{"compound": "Ba2SnTe3", "space_group": "C2/c", "system": "n-type conduction", "method": "HSE06 + spin-orbit coupling", "Seebeck coefficient at 600 K (doping 1e+18 per cm³) [μV/K]": -620, "Seebeck coefficient at 600 K (doping 1e+19 per cm³) [μV/K]": -423, "Seebeck coefficient at 600 K (doping 1e+20 per cm³) [μV/K]": -232, "Seebeck coefficient at 600 K (doping 1e+21 per cm³) [μV/K]": -83}
{"compound": "SrAgBi", "space_group": "P63/mmc", "system": "electrons", "method": "r²SCAN + spin-orbit coupling", "remark": "The undoped crystal's own electrons and holes change the coefficient by 10 μV/K or more up to 10²⁰ per cm³ at 300 K, up to 10²⁰ at 600 K and up to 10²⁰ at 900 K, and the second set's often at heavier doping and lower temperature too. Those values hang on the overlap, and on giving electrons and holes the same relaxation time. r2SCAN can close a real gap", "Seebeck coefficient at 600 K (doping 1e+18 per cm³) [μV/K]": -73, "Seebeck coefficient at 600 K (doping 1e+19 per cm³) [μV/K]": -85, "Seebeck coefficient at 600 K (doping 1e+20 per cm³) [μV/K]": -135, "Seebeck coefficient at 600 K (doping 1e+21 per cm³) [μV/K]": -58}